Calculated properties

hexagonal TaAl2 in P6422, no. 181; HSE; volume per atom: 16.7 Å³ per atom
Hg3Zn2CdS3Se3 in Cm; HSE; volume per atom: 25.5 Å³ per atom